{"compound": "monoclinic Bi2PtO2Br4", "space_group": "P2_1/m, no. 11", "method": "r2SCAN+rVV10", "ρ [g/cm^3]": 7.76, "formation energy with respect to competing phases [meV atom⁻¹]": 38, "cohesive energy [eV per atom]": 3.46}
{"compound": "monoclinic Be2TcN3", "space_group": "Cm, no. 8", "system": "NSP calculation", "method": "r2SCAN meta-GGA", "formation energy [eV per atom]": -0.6}
{"compound": "alpha-TeO2", "space_group": "P4_12_12, no. 92", "method": "diffusion Monte Carlo on cohesion (with LDA's fixed nodes, against r2SCAN+rVV10)", "change in cohesive energy on going from DFT to diffusion QMC [eV per atom]": -0.38}
{"compound": "rhombohedral Np2C", "space_group": "R-3m, no. 166", "method": "r2SCAN+rVV10", "ρ [g/cm^3]": 17.62, "formation energy with respect to competing phases [meV atom⁻¹]": 210, "cohesive energy [eV per atom]": 5.79, "D(EF) [per eV per atom]": 1.01}